Calculated properties

At the HISS level, a (100) film of CaInN (calcium indium nitride) (ca. 11 Å thick, in the ordered crystal's own setting, outermost In sites occupied by Ag) shows a calculated energy band gap of 0.0 eV.
At the r²SCAN level, the point defect V_Sn× (11-fold site) in Ca₂Pd₃Sn₂ intermetallic in R3m (supercell size: 28 atoms, reference: pure elements) (remark: doubtful: it includes the strain energy of another functional's geometry) shows a ΔEf of 1.3 eV.
According to GGA-PBEsol, Cd₂HgS₂Se(100) in Cmc2₁ (film 18.9 angstroms in thickness) has an ionization potential (IP) of 5.7 eV.
According to HSE06, the point defect S_C× in Ti₄GaC₂S in P6̄m2 (32-atom supercell) has an electronic DOS in a window of about ±0.4 eV centered on the Fermi energy of 0.260 states/eV per atom.